Computed values

NbRuAs (space group F-43m)
functional: PBEsol
remark: doubtful: the gap is so narrow that the bands may be inverted
hole conductivity effective mass (directional harmonic mean): 0.611 mₑ

C2Br4S2 (space group P21/c)
functional: mBEEF
remark: doubtful
hole conductivity effective mass (directional harmonic mean): 2.811 mₑ

magnesium germanium nitride (MgGeN2) (space group I-42d, tetragonal)
functional: PBEsol
hole conductivity effective mass (directional harmonic mean): 0.535 mₑ
Voigt–Reuss–Hill shear modulus: 78.79 GPa
polycrystalline Young's modulus (Hill): 202.2 GPa
elastic tensor component C11: 244.0 GPa
elastic tensor component C12: 100.2 GPa

CsYCdCl6 (space group P312, trigonal)
functional: LDA
remark: doubtful
hole conductivity effective mass (directional harmonic mean): 5.849 mₑ

GaPSe4 (space group P-42c, tetragonal)
functional: LDA
hole conductivity effective mass (directional harmonic mean): 0.995 mₑ

lanthanum scandate (LaScO3) (space group P2_1/m, monoclinic)
functional: MS1
remark: doubtful
hole conductivity effective mass (directional harmonic mean): 2.515 mₑ

palladium dioxide (PdO2) (space group R-3m, rhombohedral)
functional: r²SCAN+rVV10
remark: doubtful
hole conductivity effective mass (directional harmonic mean): 3.303 mₑ

K4Pd2Te3Se (space group Cm)
functional: PBEsol
remark: doubtful
hole conductivity effective mass (directional harmonic mean): 0.486 mₑ

cubic perovskite cesium magnesium chloride
functional: PBEsol
remark: doubtful
hole conductivity effective mass (directional harmonic mean): 1.223 mₑ

Sr2AuP (space group R3m, rhombohedral)
functional: TASK
remark: doubtful
hole conductivity effective mass (directional harmonic mean): 1.682 mₑ

CaMg3Bi2N6 (space group P1, triclinic)
functional: HLE17
remark: doubtful
hole conductivity effective mass (directional harmonic mean): 3.213 mₑ

AgAlTeSe (space group I212121)
functional: BLYP
hole conductivity effective mass (directional harmonic mean): 0.370 mₑ

BaMgBiF (space group P4/nmm, tetragonal)
functional: r2SCAN
remark: doubtful
hole conductivity effective mass (directional harmonic mean): 0.394 mₑ

LiAgSO4 (space group I-4)
functional: r2SCAN
remark: doubtful
hole conductivity effective mass (directional harmonic mean): 8.038 mₑ

In2Ga5AlP8 (space group P3m1, trigonal)
functional: optB88-vdW
hole conductivity effective mass (directional harmonic mean): 0.317 mₑ

SrCaNCl (space group P-3m1, trigonal)
functional: LDA
hole conductivity effective mass (directional harmonic mean): 3.468 mₑ
Voigt–Reuss–Hill shear modulus: 40.19 GPa
polycrystalline Young's modulus (Hill): 100.5 GPa
elastic tensor component C11: 127.1 GPa
elastic tensor component C12: 42.30 GPa